At the r²SCAN level, triclinic SrCeEuYBi2Au2O12 (P1, no. 1) shows a bulk modulus of 100 GPa.

According to r²SCAN, Sr2MgZn2O5 (C2/m) has a ΔEf of -2.41 eV per atom.

According to r²SCAN, monoclinic BaCrHfO6 (P21, no. 4) has a computed electronic band gap of 1.16 eV.

At the r²SCAN level, trigonal VCo3Be2 (P-3m1, no. 164) shows a ΔEf of -0.23 eV per atom.

According to diffusion Monte Carlo on cohesion (with LDA's fixed nodes), monoclinic Y11Sb5O28 (Pm, no. 6) has an atomisation energy per atom calculated with diffusion QMC of 6.30 eV per atom.

According to r²SCAN, orthorhombic Ni9Ge (Amm2, no. 38) has a bulk modulus of 210 GPa.

According to r²SCAN, the (1 3 0) surface plane of orthorhombic Ti2P (Pnnm, no. 58) has a surface energy of 2.28 J m-2.

According to r2SCAN+rVV10, rhombohedral CdGaAsO (R3, no. 146) has a ΔEf of -0.98 eV per atom.

According to r2SCAN+rVV10, orthorhombic tantalum dioxide (Immm, no. 71) has a mean discharge potential against lithium with a lower cut-off of 0.05 V of 0.80 V, a specific capacity for lithium down to 0.05 V of 503 mAh/g and a relative volume change upon reaction with lithium down to 0.05 V of 68 %.

At the r²SCAN level, the (102) surface of BaCdPF (P4/nmm) shows a surface energy of 0.52 J m-2.

According to r2SCAN+U+rVV10, triclinic NiSb3O6 (P-1, no. 2) (remark: the magnetic order is undecided) has a net magnetization of 0.10 μB/atom.

At the r2SCAN+U level, triclinic HgSc5Cr5F30 (P1, no. 1) (remark: the magnetic order is undecided) shows a net magnetization of 0.07 μB/atom.

At the r²SCAN level, the (0 1 1) surface plane of orthorhombic zinc thiogallate (Imma, no. 74) (remark: perhaps lowered by a distortion) shows a surface energy of 0.14 J m-2.

At the r²SCAN level, orthorhombic CuHf2O5 (P212121, no. 19) shows a ΔEf of -2.91 eV per atom.

At the r²SCAN level, tetragonal Ti2FeRu5B2 (P4/mbm, no. 127) shows a bulk modulus of 264 GPa.

According to r²SCAN, cubic Fe3AlN4 (P-43m, no. 215) has an E(trial's own order) − E(lowest order found, collinear or not) of 56.1 meV per magnetic atom, an energy gain of noncollinear order at fixed geometry of 75.7 meV per magnetic atom, an angle between moments on the nearest non-collinearly aligned neighbours of 119 °, an energy gain of noncollinear order over the lowest collinear state of 56.1 meV per magnetic atom, a noncoplanar stabilization energy relative to the most stable coplanar or collinear spin configuration of 0.0 meV per magnetic atom and an energy of the FM state above the lowest magnetic order (collinear or noncollinear) of 682 meV per magnetic atom.

According to r²SCAN, Ni6GeSb (Fm-3m) has a net magnetization of 0.00 μB/atom.

According to r2SCAN+U, monoclinic Ni5GeO4(BO3)2 (C2/c, no. 15) has a ΔEf of -1.76 eV per atom.

According to r2SCAN+rVV10, rhombohedral RhAs4 (R-3m, no. 166) has a computed electronic band gap of 0.00 eV.

At the r²SCAN level, Pd2CoSi (Pnma) shows a maximum local moment m_max of 1.74 Bohr magnetons, a magnetic polarization J of 0.00 T, a spin polarization ratio at the Fermi energy (absolute value) of 0.00 % and an energy of the lowest non-ferromagnetic order relative to the ferromagnetic state of -18 meV per magnetic atom.

According to r²SCAN, orthorhombic Na3AgCd2Bi2O (Immm, no. 71) has a net magnetization of 0.00 μB/atom.

According to r²SCAN, orthorhombic CrNi8Si2 (Immm, no. 71) has a bulk modulus of 205 GPa.

At the r²SCAN level, tetragonal MgTa2N4 (P4122, no. 91) shows a cell volume per atom of 11.9 Å^3/atom.

According to r2SCAN+rVV10, CuAu-ordered In0.5Ga0.5Sb (P-4m2, no. 115) has a net magnetization of 0.00 μB/atom.

At the HSE06 level, orthorhombic Zr3O5Se (Pmmn, no. 59) shows a computed Eg (direct) of 2.85 eV and a computed band gap in the presence of spin-orbit coupling of 2.46 eV.

At the diffusion Monte Carlo on cohesion (with LDA's fixed nodes) level, r-BS (R-3m) shows an atomisation energy per atom calculated with diffusion QMC of 4.96 eV per atom.

At the r²SCAN level, rhombohedral CoRh3O6 (R3, no. 146) shows a ΔEf of -0.98 eV per atom.

At the r²SCAN level, the (0 0 1) surface plane of tetragonal Cu4FeS4 (I-42m, no. 121) shows a WF of 5.85 eV.

At the r²SCAN level, the (0 0 1) surface plane of triclinic B2N2Se (P1, no. 1) shows a surface energy of 0.02 J m-2.

At the r2SCAN+rVV10 level, monoclinic BiSbSe4 (C2/m, no. 12) shows a ΔEf of -0.29 eV per atom.

At the r²SCAN level, the (1 0 3) surface plane of orthorhombic ThMnAl (Imma, no. 74) shows a WF of 3.52 eV.

According to r²SCAN, the (1 0 0) surface plane of cubic cobalt disulfide (Pa-3, no. 205) has a WF of 4.75 eV.